Co(CO)2* → Co(CO)* + CO* on CO-precovered (6.6 nm⁻²) Al/Co-terminated CoAl(110), 0.91 nm² cell by harmonic transition-state theory on rev-vdW-DF2 (remark: this method missed its lab check on clean surfaces' barriers) => lg(k_rev/s⁻¹) at 300 °C, site-normalised, unit coverages 6.4
the reaction Rh(cyclo[C(CH2)CHCHCHCH])* → Rh* + cyclo[C(CH2)CHCHCHCH]* on Rh(100) by harmonic transition-state theory on r2SCAN+rVV10//rev-vdW-DF2 (remark: the same calculation in rev-vdW-DF2 missed its lab check on barriers) => lg(k_rev/s⁻¹) at 300 °C, site-normalised, unit coverages 6.6
reaction Zr(C2H5)CpCl2* + H* → ZrCpCl2* + C2H6* on Al-terminated D023-ZrAl3(110) by harmonic transition-state theory on RPBE//rev-vdW-DF2 (remark: the barrier may be far too high, as the path may not begin at the reactant's lowest pose; the path may not begin at the reactant's pose) => lg(k_rev/s⁻¹) at 300 °C, site-normalised, unit coverages -4.9
Si3H8* → SiH3SiH2SiH2* + H* on Cl-precovered Ni/Si-terminated NiSi(111) (6.9 Cl/nm²), 1.16 nm² cell by harmonic transition-state theory on optB88-vdW//rev-vdW-DF2 (remark: the same calculation in rev-vdW-DF2 missed its lab check on clean surfaces' barriers; the layer rearranges into a higher form than its reference, and a lower one may exist) => lg(k_rev/s⁻¹) at 300 °C, site-normalised, unit coverages 8.8
the reaction MoCl4* + SiI3* → MoCl3* + SiClI3* on Si-terminated Mo5Si3(110) by harmonic transition-state theory on optB88-vdW//rev-vdW-DF2 (remark: the same calculation in rev-vdW-DF2 missed its lab check on barriers; close to its periodic image, so may depend on the cell's size; the barrier may be far too high, as the path may not begin at the reactant's lowest pose; the path may not begin at the reactant's pose; only an estimate, as no saddle converged; further bonds break past the saddle) => lg(k_rev/s⁻¹) at 300 °C, site-normalised, unit coverages -13.7
the reaction Si3H8* → SiH3SiH2SiH2* + H* on Si-terminated C54-TiSi2(111) precovered with 3.7 N(CH3)2 per nm², 1.36 nm² cell by harmonic transition-state theory on rev-vdW-DF2 (remark: this method missed its lab check on clean surfaces' barriers; the layer rearranges into a higher form than its reference, and a lower one may exist; an adsorbed state may be short-lived; the surface itself rearranges) => lg(k_rev/s⁻¹) at 300 °C, site-normalised, unit coverages 4.2
the reaction CH3CNC(CH2)CH2* → CH2C(CH2)NCCH2* + H* on Co/Si-terminated CoSi2(110) by harmonic transition-state theory on RPBE//rev-vdW-DF2 => lg(k_rev/s⁻¹) at 300 °C, site-normalised, unit coverages 8.2
reaction AlCpI2* → AlI2* + (Cp)* on Al/Cu-terminated η2-CuAl(001) (axes b < c < a) by harmonic transition-state theory on optB88-vdW//rev-vdW-DF2 (remark: the same calculation in rev-vdW-DF2 missed its lab check on barriers) => lg(k_rev/s⁻¹) at 300 °C, site-normalised, unit coverages 4.4, log10 of the reactive sticking coefficient at 300 °C 0.0
iodine transfer from adsorbed Ta(NH)I4 to the N-terminated ε-TaN(10-11) surface to form adsorbed Ta(NH)I3 by harmonic transition-state theory on rev-vdW-DF2 (remark: this method missed its lab check on barriers; a pose with a barely broken bond is lower) => lg(k_rev/s⁻¹) at 300 °C, site-normalised, unit coverages 8.5
reaction Si3H8* → SiH3SiH2SiH2* + H* on Si-terminated MnP-type RhSi(011) (axes b < a < c) precovered with 4.4 CH2CHCH2 per nm², 1.58 nm² cell by harmonic transition-state theory on r2SCAN+rVV10//rev-vdW-DF2 (remark: the same calculation in rev-vdW-DF2 missed its lab check on clean surfaces' barriers; a bond is so stretched that an adsorbate may be little more than its pieces; the layer rearranges into a higher form than its reference, and a lower one may exist) => lg(k_rev/s⁻¹) at 300 °C, site-normalised, unit coverages -14.0
reaction Al(EtCp)Cl2* → AlCl2* + (EtCp)* on Al/Ru-terminated RuAl(110) by harmonic transition-state theory on RPBE//rev-vdW-DF2 => lg(k_rev/s⁻¹) at 300 °C, site-normalised, unit coverages 7.8, log10 of the reactive sticking coefficient at 300 °C 0.0
the reaction Si2H6* → SiH3SiH2* + H* on Si-terminated tetragonal MoSi2(112) precovered with 1.8 C6H6 per nm², 1.65 nm² cell by harmonic transition-state theory on r2SCAN+rVV10//rev-vdW-DF2 (remark: the same calculation in rev-vdW-DF2 missed its lab check on clean surfaces' barriers; an adsorbed state may be short-lived; DFT didn't follow the whole path) => lg(k_rev/s⁻¹) at 300 °C, site-normalised, unit coverages 2.6
the reaction acac* + HCOOH* → Hacac* + HCOO* on Ir(100), Hacac: acetylacetone (enol), acac: acetylacetonate by harmonic transition-state theory on RPBE//rev-vdW-DF2 (remark: the barrier may be too low, as DFT didn't follow the whole path) => lg(k_rev/s⁻¹) at 300 °C, site-normalised, unit coverages 4.7
SiH3Cl* → SiH2Cl* + H* on Si-terminated IrSi(011) (b < a < c) with 5.1 F nm⁻² preadsorbed, 1.57 nm² cell by harmonic transition-state theory on optB88-vdW//rev-vdW-DF2 (remark: the same calculation in rev-vdW-DF2 missed its lab check on clean surfaces' barriers) => lg(k_rev/s⁻¹) at 300 °C, site-normalised, unit coverages 2.7
the reaction CH4* → CH3* + H* on Co/Si-terminated CoSi(100) precovered with 6.8 CH3 per nm², 1.17 nm² cell by harmonic transition-state theory on optB88-vdW//rev-vdW-DF2 (remark: the same calculation in rev-vdW-DF2 missed its lab check on clean surfaces' barriers; the layer rearranges into a higher form than its reference, and a lower one may exist) => lg(k_rev/s⁻¹) at 300 °C, site-normalised, unit coverages 11.0
surface reaction CH3CH2OH_ads → CH3CH2O_ads + H_ads on Mo(110) with 4.5 × 10¹⁴ cm⁻² of preadsorbed N(CH3)2, 1.12 nm² cell by harmonic transition-state theory on RPBE//rev-vdW-DF2 (remark: the layer rearranges into a higher form than its reference, and a lower one may exist) => lg(k_rev/s⁻¹) at 300 °C, site-normalised, unit coverages 1.9